Computed values

- La$_{2}$O$_{3}$(0001) (hexagonal, hydroxylated, 10.0 OH/nm²), N atom (in C6H16N2Zr; bonded to 2 C and Zr; accepting an H bond from O; one of 2 alike) of the adsorbed product of the step O-H* + O-Zr(NEtMe)3* → (O)2Zr(NEtMe)2* + HNEtMe (earlier: Zr(NEtMe)4 binds at O-H and loses NEtMe as HNEtMe), adsorbate coverage of 0.83 per nm²: r2SCAN+rVV10 (remark: one of several forms of this termination; the surface is metastable, as it has a lower form; the product may have lower forms) shortest bond length N-C 1.45 Å, longest bond length N-C 1.46 Å, bond length N-Zr 2.21 Å, hydrogen-bond length from H to its acceptor (accepted from O) 1.93 Å, height above the adsorbate-free surface's top heavy atom 1.8 Å
- amorphous In-Zn mixed oxide with a molar In-to-Zn ratio of 1:1, O atom (neighbours Zn at 2.02 Å (which has 5 O), In at 2.17 Å (5 O), In at 2.18 Å (5 O), Zn at 2.29 Å (4 O); 2.66 Å from the defect) at an O vacancy (charge 0; the missing O was bonded to 2 In and 2 Zn; nearest metals In at 1.7 Å, In at 2.0 Å, Zn at 2.1 Å, Zn at 2.5 Å and In at 3.6 Å): r2SCAN (remark: such values missed their lab check; a learned potential made the glass) quadrupole coupling C_Q of ¹⁷O -2.32 MHz, field-gradient asymmetry η 0.35
- 4H-SiC(000-1), with one H on each top C atom, after replacing 12.2 H per nm² by I, 0.98 nm² cell: HSE06//r2SCAN+rVV10 (remark: a rebuilt layer, which a real surface needn't reach; on the hexagonally stacked one of this polytype's two terraces; r2SCAN+rVV10 missed its lab check on level shifts) highest occupied level of the slab's upper half (relative to vacuum) -5.57 eV, lowest unoccupied level of the slab's upper half (relative to vacuum) -3.69 eV
- one S atom on free-standing graphene with a trivacancy, at the transition state for passing through: HSE06-D3(BJ) on r2SCAN+rVV10 geometries (remark: bonds of the sheet break open; the top is a crossing of two spin states, not a saddle) net spin moment 2 μB
- aqueous cleavage of the Ge-O bond of Ge(GeH3)3-OH (a cluster model of germanium) by water, pure water, 3 explicit water molecules added, via the associative pathway: PBE0-D3(BJ)/SMD//B3LYP-D4 (remark: this method missed its lab check; the change with temperature is unreliable) log10 of the Eyring rate per bond in s⁻¹ (80 °C, in pure water) -4.4, log10 of the Eyring rate per bond in s⁻¹ (160 °C, in pure water) -2.7
- ligand redistribution TaH$_{3}$Br$_{2}$(g) + AlH$_{3}$(g) → TaH$_{4}$Br(g) + AlH$_{2}$Br(g): collision-limit rate theory on r2SCAN-D4//ωB97X-D3(BJ) (remark: not checked against measurements; no saddle was found, and the real rate may be far lower; the pair may be trapped as a complex) log10 of an upper bound on the rate constant in cm³ molecule⁻¹ s⁻¹ (100 °C, high-pressure limit) -15.1, log10 of an upper bound on the rate constant in cm³ molecule⁻¹ s⁻¹ (200 °C, high-pressure limit) -13.7, log10 of an upper bound on the rate constant in cm³ molecule⁻¹ s⁻¹ (300 °C, high-pressure limit) -12.7, log10 of an upper bound on the rate constant in cm³ molecule⁻¹ s⁻¹ (400 °C, high-pressure limit) -12.0
- short-circuited stack of SrO-terminated SrRuO$_{3}$(001) bottom electrode, tetragonal P4mm BaTiO$_{3}$ (001) film and Ir(001) top electrode, 17 cation planes ending in TiO$_{2}$, cubic perovskite SrRuO$_{3}$ and fcc Ir electrodes coherently matched to the film, abrupt single-domain model, P pointing from the top interface toward the bottom, plane 1 next to the top interface: r2SCAN+rVV10 (remark: not checked against measurements) out-of-plane polar cation-anion offset in cation plane 1 0.03 Å, out-of-plane polar cation-anion offset in cation plane 2 0.14 Å, out-of-plane polar cation-anion offset in cation plane 3 0.12 Å, out-of-plane polar cation-anion offset in cation plane 4 0.12 Å, out-of-plane polar cation-anion offset in cation plane 5 0.13 Å, out-of-plane polar cation-anion offset in cation plane 6 0.11 Å
- a Si dangling bond (backed by two N and one O) with Al in place of the Si near the interface of Si4O5N2 on Si(001), 1.9 Å into the amorphous Si4O5N2 from interface 1: HSE06 (remark: one site in one model) net spin moment (charge state 0) 0.00 μB, length of the Al atom's shortest bond, to O (charge state 0) 1.707 Å, intrinsic atomic orbital (IAO) charge of the Al atom (charge state 0) 1.28 e
- the gas-phase ligand exchange HfI4 + Zn(C2H5)2 → Hf(C2H5)I3 + Zn(C2H5)I: PBE0-D3(BJ) on a saddle from the learned potential OrbMol-v2 (remark: not checked against measurements; DFT didn't confirm this saddle) transition-state electronic energy relative to the separated reactants (singlet path) -42.3 kJ/mol
- 2H-molybdenum ditelluride, point defect Ta$_{\mathrm{i}}$, under the most favourable growth conditions for the dopant, Δμ_Ta = -0.56 eV relative to the elemental phase: r2SCAN+rVV10 with HSE06 band edges (remark: a lower state may be missing; not converged with the cell's size; not checked against measurements) formation energy with Fermi level at valence band top (charge +1) 2.02 eV, formation energy with Fermi level at valence band top (charge 0) 2.44 eV, formation energy with Fermi level in mid gap 2.44 eV
- Pd occupying a single Al vacancy 2.7 Å below the γ-TiAl(110) surface with Al termination, Miller indices refer to the four-atom cell: BEEF-vdW on rescaled rev-vdW-DF2 geometries (remark: the same calculation in rev-vdW-DF2 missed its lab check on pure metals) substitution energy (Pd taken from solid Pd, Al returned to solid Al) -0.30 eV, segregation energy (from the like site 5.5 Å deep, negative if this site is favored) -0.10 eV
- clean 2×1 two-atomic-layer Ge film on Si(001), neutral Te atom on Si's site, slab model with a 2.36 nm² lateral cell: r2SCAN+rVV10 (remark: this method missed its lab check; includes a rearrangement of the surface; may include the trapping of the dopant's carrier) segregation energy from the ninth atomic layer to the third atomic layer (under a dimer row) (negative if favourable) -1.26 eV
- Al2O3 on As-terminated In0.5Ga0.5As(001), As dangling bond (backed by one Al, one Ga and one In) with added OH (charge 0; 0.6 Å into the In0.5Ga0.5As from the interface; nearest its centre are O at 0.6 Å, H at 1.1 Å and As at 1.5 Å) in a stack: PBEsol on HSE06 geometries (remark: atoms' shifts narrowly missed their lab check; one small model of the interface; the alloy is an ordered stand-in) initial-state As 3d binding-energy shift caused by the defect (one atom 3.4 Å from the defect's centre) 0.07 eV, initial-state In 3d binding-energy shift caused by the defect (one atom 3.6 Å from the defect's centre) -0.16 eV, initial-state As 3d binding-energy shift caused by the defect (one atom 3.7 Å from the defect's centre) 0.08 eV, initial-state Al 2p binding-energy shift caused by the defect (one atom 3.8 Å from the defect's centre) -0.02 eV, initial-state O 1s binding-energy shift caused by the defect (one atom 3.8 Å from the defect's centre) -0.02 eV, initial-state As 3d binding-energy shift caused by the defect (one atom 3.9 Å from the defect's centre) 0.09 eV
- beta-silicon nitride, point defect Rh$_{\mathrm{i}}$, charge +1, spin 1, about S6 symmetry, nucleus: Si with 4 N at 1.72 to 1.76 Å, 3.47 Å from the atom with the most spin, mean of 6 alike: PBEsol on HSE06 geometries (remark: the isotropic part lacks core polarization) isotropic ²⁹Si hyperfine coupling a 1.59 MHz, axial ²⁹Si hyperfine coupling b (A∥ = a + 2b) -0.29 MHz
- GaAlSb2 (P-4m2), Pd on Ga's site, an ordered alloy: HSE06 (remark: spin-orbit coupling matters here, and is left out; may be too deep; less sure for a partly filled d or f shell; a charge may not be stable; a lower state may be missing) transition level above valence band (-1/-2) 0.81 eV, transition level below conduction band (-1/-2) 0.28 eV
- cubic Sc2O3 (Ia-3), interstitial Ga, in the lowest form on its migration path: HSE06 (remark: not checked against measurements) relaxation volume (charge +3, Fermi level at the valence band top) 8.8 Å³, relaxation volume (charge +3, Fermi level at the conduction band bottom) 12.7 Å³
- hydrogen-covered AlN(000$\bar{1}$), reaction SiH2Cl2(g) + H* → SiH2Cl* + HCl(g) (exchange with a surface group; the molecule's Cl atom bonds to the surface group's H atom, and the rest of the molecule stays on the surface) at a surface N atom, 3/4 of top-layer atoms capped by H, 1.00 nm² supercell: transition-state theory on rev-vdW-DF2//r2SCAN+rVV10 (remark: not checked against measurements; a higher saddle may lie on the way) log10 of the rate of crossing the barrier in s⁻¹ (from the gas at 1 Torr, per free site, 1100 °C) -4.0, log10 of the rate of crossing the barrier in s⁻¹ (from the gas at 1 Torr, per free site, 1350 °C) -3.0, log10 of the rate of crossing the barrier in s⁻¹ (from the gas at 1 Torr, per free site, 1600 °C) -2.2, log10 of the rate constant of crossing the barrier in s⁻¹ (from the adsorbed state, 1100 °C) 2.8, log10 of the rate constant of crossing the barrier in s⁻¹ (from the adsorbed state, 1350 °C) 4.5, log10 of the rate constant of crossing the barrier in s⁻¹ (from the adsorbed state, 1600 °C) 5.8
- α-cristobalite SiO$_{2}$(101) with a single-silanol density of 4.9 nm⁻², band of the antisymmetric C-H stretch of CH3 bonded to C (2 modes per cell) at the reacting site after the step O-MoCl4* + AlEt3 → O-MoEtCl3* + AlEt2Cl (earlier: MoCl5 binds at O-H and loses Cl as HCl), computational cell 1.6 nm² in area: rev-vdW-DF2 (remark: the product may have lower forms) mean length of the stretching bonds 1.102 Å
- Ir(111), with a quarter layer of O in fcc hollows (2×2), band of the bend of CH bonded to two C and Ru (mixed with the C-C stretch of CH bonded to two C and Ru; the highest in wavenumber of 6 such; 2 modes per cell) at the reacting site after the step RuCp2 → Ru(C5H5)* + C5H5*, 1.0 nm² cell: r2SCAN+rVV10 (remark: the product may have lower forms) share of the named motion in the band 58 %
- monoclinic hafnium oxide (No. 14), Zr$_{\mathrm{Hf}}$–C$_{\mathrm{O}}$, charge +1, spin 1/2, on the O site with 3 Hf at a mean 2.08 Å, about C1 symmetry, nucleus: Hf with 7 O at 2.05 to 2.24 Å, 2.99 Å from the atom with the most spin: HSE06 net spin on the atom (in its Voronoi cell) 0.009 electrons, net d spin on the atom (in its PAW sphere) 0.007 electrons
- RhF$_{6}$_ad on the mixed Al–Rh termination of RhAl(110) already covered by Rh adatoms at an areal density of 15.8 nm⁻², slab area 1.01 × 10⁻¹⁴ cm² per cell: optB88-vdW//rev-vdW-DF2 (remark: the same calculation in rev-vdW-DF2 missed its lab check on clean surfaces; the surface itself rearranges; the program warned about an electronic state) adsorption energy (negative if bound) -4.47 eV
- substitutional Cl at the O site in amorphous In$_{2}$O$_{3}$, charge +1, as a chloride ion, with Cl bonded to In at 2.49 Å, In at 2.57 Å, In at 2.64 Å: r2SCAN (remark: a learned potential made the glass; a lower form of another sort isn't counted) highest harmonic wavenumber of the defect's atoms, with the host held 300 cm-1, Bader charge of that Cl -0.66 e
- amorphous Ga-Zn oxide (Ga:Zn = 1:1), Ga atom (bonded to 4 O; 3.99 Å from the defect) at an O vacancy holding one H (charge +1; as H on metal; the missing O was bonded to 3 Ga; nearest metals Ga at 1.9 Å, Ga at 2.4 Å, Ga at 2.8 Å, Zn at 2.9 Å and Zn at 3.4 Å): LAK on r2SCAN geometries (remark: such values missed their lab check; a learned potential made the glass) quadrupole coupling C_Q of ⁷¹Ga 15.0 MHz
- solid Ga2(C4H11OSi)2(CH2SiMe3)4 (C4H11OSi has SMILES C[Si](C)(C)C[O-], CH2SiMe3 has SMILES C[Si](C)(C)[CH2-]), molecular crystal, space group P-1, 2 formula units per primitive cell: rev-vdW-DF2 density 1.172 g/cm³, lowest optical phonon wavenumber at Γ 21 cm-1
- gas-phase dissociative ionization e⁻ + InH(NMe2) → InH + NMe2⁺ (rearranged) + 2 e⁻: CCSD(T)//ωB97X-D3(BJ) (remark: not checked against measurements) thermochemical threshold energy at 0 K 6.83 eV
- orthorhombic (oIII, Pca2_1) Hf$_{0.5}$Zr$_{0.5}$O$_{2}$ with 3.12% of its oxygen sites left vacant without charge compensation, in-plane lattice fixed to the polar phase's (111) plane at 0% biaxial strain, most stable orientation of this phase, one Hf$_{16}$Zr$_{16}$O$_{62}$ special quasirandom structure: PBEsol (remark: not checked against measurements) shortest edge of the pseudocubic cell 5.034 Å, middle edge of the pseudocubic cell 5.039 Å, longest edge of the pseudocubic cell 5.239 Å
- amorphous 3:1:1 indium-gallium-zinc oxide, O atom (bonded to 2 In and 1 Ga; to 3 In and 1 Ga without the defect; 3.05 Å from the defect) at an O vacancy holding one H (charge +1; as H on metal; the missing O was bonded to 1 In and 2 Ga; nearest metals Ga at 1.9 Å, Ga at 2.2 Å, In at 2.8 Å, In at 3.4 Å and In at 3.5 Å): HSE06 on r2SCAN geometries (remark: such values missed their lab check; a learned potential made the glass) quadrupole coupling C_Q of ¹⁷O 4.00 MHz
- Ge(100)-(2×1):H with one H per dimer atom, etch step (*Ge)2GeCl2 → the surface without it + GeCl2(g) (GeCl2 leaving; once the site has reacted with 1 HCl), simulation box with 1.28 nm² in-plane area: HSE06-D3(BJ)//r2SCAN+rVV10 with a ωB97M-V cluster correction (remark: not checked against measurements) reaction energy (to the adsorbed products, before desorption) 2.16 eV
- monoclinic gallium oxide, V$_{\mathrm{O}}$–V$_{\mathrm{O}}$, charge +1, spin 1/2, on the O site with 3 Ga at a mean 1.91 Å and the O site with 3 Ga at a mean 1.87 Å, about C1 symmetry, nucleus: Ga with 5 O at 1.91 to 2.04 Å, 3.34 Å from the atom with the most spin: PBEsol on HSE06 geometries (remark: this charge is never the stable one) quadrupole coupling eQVzz/h of ⁶⁹Ga 28.8 MHz, net spin on the atom (in its Voronoi cell) 0.095 electrons
- nitrogen vacancy (V_N) in the vicinity of the Si$_{2}$N$_{2}$O/Si(001) interface, distance to interface 1 = 2.4 Å, in a-Si$_{2}$N$_{2}$O, Si coordination number 3: HSE06 (remark: one site in one model; the defect moves or rebonds away from this site) net spin moment (charge state +1) 0.00 μB, shortest distance across the vacancy, Si-Si (charge state +1) 2.99 Å
- molybdenum (Mo) (No. 229), solute Cd atoms: PBEsol on r2SCAN geometries (remark: the same calculation in r2SCAN missed its lab check on differences between solutes) equilibrium activation energy of diffusion by vacancies, from its most stable site 3.87 eV
- reaction Cu(dmap)2* → Cu(dmap)* + dmap* on Al-terminated θ-CuAl2(001) precovered with 5.5 C2H5 per nm², 1.83 nm² cell, dmap: 1-dimethylamino-2-propoxide: harmonic transition-state theory on optB88-vdW//rev-vdW-DF2 (remark: the same calculation in rev-vdW-DF2 missed its lab check on clean surfaces' barriers; the surface itself rearranges; the layer rearranges into a higher form than its reference, and a lower one may exist; an adsorbed state may be short-lived; it may split as it lands; may be too fast, as any rise to the separated fragments isn't counted) log10 of the forward rate constant in s⁻¹ (200 °C) 7.0, log10 of the forward rate constant in s⁻¹ (300 °C) 8.0, log10 of the forward rate constant in s⁻¹ (400 °C) 8.6